First-principles data

Task: estimate the RPBE//rev-vdW-DF2 result for the surface reaction Ru(CO)2_ads → Ru(CO)_ads + CO_ads over Ru(0001) (remark: this method puts whole depositions too far uphill).
Answer: reaction energy (each species adsorbed separately) -0.23 eV

Task: estimate the optB88-vdW//rev-vdW-DF2 result for the reaction step from Al(CH3)3Br* and MoO2Br* to Al(CH3)2Br* and MoO2(CH3)Br* on the Mo(111) facet (remark: this method puts whole depositions too far uphill).
Answer: reaction energy (each species adsorbed separately) -1.18 eV

Task: estimate the optB88-vdW//r2SCAN+rVV10 result for the reaction SiPh(OMe)3 → SiPh(OMe)2* + OMe* (SiPh(OMe)3 = trimethoxy(phenyl)silane) on Cu(111) (clean surface) (1.48 nm² supercell) (remark: not checked against measurements).
Answer: reaction energy (from the separated reactants to the adsorbed products) -0.19 eV

Task: estimate the rev-vdW-DF2//r2SCAN+rVV10 result for the reaction Si2H5* → SiH2* + SiH3* (decomposition of an adsorbed fragment; the group's SiH3 moves to a surface Si atom that is three or more bonds from its site, and its Si atom bonds to a surface Si atom that is bonded to its site) at neighbouring atoms of two dimers in one row (Si-Si2H5 and Si-H) on otherwise clean silicon (001)-(2×1) surface (2.36 nm² surface cell) (remark: not checked against measurements; a bare dimer is flat rather than buckled in some state).
Answer: reaction energy -0.62 eV

Q: What does RPBE//r2SCAN+rVV10 give for the reaction EtSH → C2H5S* + H* (by C-H scission; EtSH = ethanethiol) on W(110) (clean surface) (1.13 nm² supercell) (remark: not checked against measurements)?
A: The reaction energy (from the separated reactants to the adsorbed products) is -0.81 eV.

Q: What does rev-vdW-DF2//r2SCAN+rVV10 give for the etch step (*Si)2(*SiH)GeH + H2O2(g) → (*Si)2GeH(OH) + *SiH(OH) (H2O2 breaking the Ge-Si dimer bond) on (100)-(2×1) Si0.5Ge0.5 with one H on each dimer atom (starting geometry around one Ge atom: Ge-H bond of 1.54 Å, Ge-Si bonds of 2.40, 2.41 and 2.44 Å, in a cell of 1.22 nm²) (remark: not checked against measurements; one random arrangement of the alloy)?
A: The reaction energy (from the separated reactants to the product) is -4.38 eV.

Task: estimate the rev-vdW-DF2//r2SCAN+rVV10 result for the reaction O-H* + HfCp(NMe2)3 → O-Hf(C5H5)(NMe2)2* + HNMe2 (HfCp(NMe2)3 = (cyclopentadienyl)tris(dimethylamido)hafnium) at a full inhibitor layer of acetylacetone (enol) (bound by Hacac + OH* → C5H7O2* + H2O; 3.3 per nm²), less one molecule per cell, on a-HfO2 with an OH site density of 6.7 sites/nm² (1.19 nm² supercell) (remark: not checked against measurements; a surface atom is drawn up, over an unknown barrier; one patch of a glass that a learned potential made).
Answer: reaction energy (from the separated reactants to the adsorbed products) 0.23 eV and reaction energy (from the separated reactants to the separated products) -0.21 eV

Task: estimate the rev-vdW-DF2 result for the surface reaction CHCHO_ads → C2H2_ads + O_ads on single-crystal Rh(111) (remark: not checked against measurements).
Answer: reaction energy (each species adsorbed separately) -0.29 eV

Task: estimate the optB88-vdW//rev-vdW-DF2 result for CH3F* → CH3* + F* on the Si-terminated C54-TiSi2(111) surface (remark: not checked against measurements).
Answer: reaction energy (each species adsorbed separately) -1.76 eV

Q: What does rev-vdW-DF2//r2SCAN+rVV10 give for the reaction O-H* + CoCp(CO)2 → O-Co(CO)2* + CpH (CoCp(CO)2 = dicarbonyl(cyclopentadienyl)cobalt) on methylated a-SiO2 (SiOCH model) with 2.8 Si-CH3 and 1.4 OH per nm² (1.45 nm² supercell) (remark: not checked against measurements; one patch of a glass that a learned potential made; the slab may have a lower form)?
A: The reaction energy (from the separated reactants to the adsorbed products) is 0.80 eV.

Q: What does r2SCAN+rVV10//rev-vdW-DF2 give for cyclo[CH(SiH2)CHCHCHCH]* → cyclo[CH(SiH)CHCHCHCH]* + H* on Si-terminated tetragonal MoSi2(112) (remark: not checked against measurements; the surface itself rearranges)?
A: The reaction energy (each species adsorbed separately) is -0.14 eV.

Q: What does RPBE//rev-vdW-DF2 give for the reaction IrO(cod)* → Ir(cod)* + O* on Ir(111) (cod: 1,5-cyclooctadiene) (remark: this method puts whole depositions too far uphill)?
A: The reaction energy (each species adsorbed separately) is -0.35 eV.